According to HSE06, Si-site Li (Li(Si)) in hexagonal Co₃Si [No. 194] (16.7% Li) (remark: doubtful: the cell isn't fully relaxed) has a mean density of states in a window of roughly ±0.4 eV centred on E_F of 0.311 states/eV per atom, a near-E_F spin polarization of -24.30 %, a total spin magnetic moment of the cell of 33.44 Bohr magnetons and a maximum local spin moment of 2.023 Bohr magnetons. At the r2SCAN level, orthorhombic Cd₃Ga [No. 63] shows a mean density of states in a window of roughly ±0.4 eV centred on E_F of 0.328 states/eV per atom. At the HISS level, tetragonal RuCu₄Al₁₀ [No. 139] shows a mean density of states in a window of roughly ±0.4 eV centred on E_F of 0.288 states/eV per atom. According to rev-vdW-DF2, Ga-site Sn (Sn(Ga)) in tetragonal Sc₂Ni₄GaGe₃ [No. 115] (1 in 4) has a mean density of states in a window of roughly ±0.4 eV centred on E_F of 0.616 states/eV per atom. At the HSE06 level, cubic PtAg₃ [No. 221] shows a mean density of states in a window of roughly ±0.4 eV centred on E_F of 0.232 states/eV per atom. At the HISS level, tetragonal PtNi₃Ge₂ [No. 99] shows a mean density of states in a window of roughly ±0.4 eV centred on E_F of 0.148 states/eV per atom, an isotropic shear modulus μ (Hill approximation) of 59.27 GPa, a Hill-averaged Young's modulus of 162.3 GPa, an elastic tensor component C11 of 250.4 GPa, an elastic tensor component C12 of 192.6 GPa and an elastic tensor component C13 of 153.9 GPa. According to r2SCAN+SOC, As-site Sn (Sn(As)) (site 2 of 2) in monoclinic Sc₈As₃Se₄ [No. 12] (1 in 6) has a mean density of states in a window of roughly ±0.4 eV centred on E_F of 0.463 states/eV per atom. According to OFR2, hexagonal Mg₃In [No. 194] has a mean density of states in a window of roughly ±0.4 eV centred on E_F of 0.420 states/eV per atom. According to HISS, Au5Ag2 [C2/c] has a mean density of states in a window of roughly ±0.4 eV centred on E_F of 0.219 states/eV per atom. At the N12 level, NaLiRu2O6 [C2] shows a mean density of states in a window of roughly ±0.4 eV centred on E_F of 0.502 states/eV per atom. At the r2SCAN level, rhombohedral BaRhCu₂ [No. 160] shows a mean density of states in a window of roughly ±0.4 eV centred on E_F of 0.533 states/eV per atom. According to SG4, a neutral Ga self-interstitial (Gaᵢ) in tetragonal Ba₂Pd₄Zn₃Ga [No. 115] (30-atom cell) has a mean density of states in a window of roughly ±0.4 eV centred on E_F of 0.464 states/eV per atom. According to mBEEF, orthorhombic Ti₂NiPd [No. 65] has a mean density of states in a window of roughly ±0.4 eV centred on E_F of 1.197 states/eV per atom. At the PBEsol level, Ti-site Ag (Ag(Ti)) in MoSi2-type Ti₂Pd [No. 139] (1 in 18) shows a mean density of states in a window of roughly ±0.4 eV centred on E_F of 0.901 states/eV per atom. According to r2SCAN, rhombohedral VZn₃Ga₃ [No. 166] has a mean density of states in a window of roughly ±0.4 eV centred on E_F of 0.268 states/eV per atom, an isotropic shear modulus μ (Hill approximation) of 64.00 GPa, a Hill-averaged Young's modulus of 159.6 GPa, an elastic tensor component C11 of 216.6 GPa, an elastic tensor component C12 of 68.85 GPa and an elastic tensor component C13 of 48.98 GPa. According to HSE06, Te-site Bi (Bi(Te)) (next to 2 V and 1 Zr) in a sheet of Zr₂VS₄Te₂ (1 in 6) has a mean density of states in a window of roughly ±0.4 eV centred on E_F of 0.096 states/eV per atom, a near-E_F spin polarization of 10.28 %, a total spin magnetic moment of the cell of 4.745 Bohr magnetons and a maximum local spin moment of 1.809 Bohr magnetons. According to HSE06, rock-salt ScS has a mean density of states in a window of roughly ±0.4 eV centred on E_F of 0.435 states/eV per atom. At the GFN1-xTB (tight binding) level, Se-site I (I(Se)) in NiAs-type TiSe (1 in 18) shows a mean density of states in a window of roughly ±0.4 eV centred on E_F of 3.800 states/eV per atom. At the HSE06 level, Pt-site Au (Au(Pt)) in rhombohedral Ca₂PtSi [No. 160] (1 in 7) shows a mean density of states in a window of roughly ±0.4 eV centred on E_F of 0.501 states/eV per atom. At the r2SCAN level, a neutral F-site vacancy (V(F)) in cubic Fr₂KAgF₆ [No. 225] (30-atom cell) shows a mean density of states in a window of roughly ±0.4 eV centred on E_F of 0.430 states/eV per atom. According to TM, Co-site Ir (Ir(Co)) (site 2 of 3) in tetragonal Co₅Cu₂Al₇ [No. 123] (10% Ir) has a mean density of states in a window of roughly ±0.4 eV centred on E_F of 0.387 states/eV per atom. According to r2SCAN+SOC, Al substituting for Zn in La2Rh3Zn [R-3m] (1 in 4) has a mean density of states in a window of roughly ±0.4 eV centred on E_F of 0.433 states/eV per atom. According to r2SCAN, a neutral N-site vacancy (V(N)) in orthorhombic HfZr₂N [No. 36] (32-atom cell) has a mean density of states in a window of roughly ±0.4 eV centred on E_F of 0.640 states/eV per atom. At the PBEsol level, tetragonal FeNi₇ [No. 139] shows a mean density of states in a window of roughly ±0.4 eV centred on E_F of 1.160 states/eV per atom, a near-E_F spin polarization of -58.21 % and a maximum local spin moment of 2.804 Bohr magnetons.